First-principles data

revPBE predicts that LiMg7 in P-6m2 (remark: doubtful: it includes the strain energy of another functional's geometry) has an energy of mixing from Mg and Li in the P63/mmc structure of -15.36 meV/atom.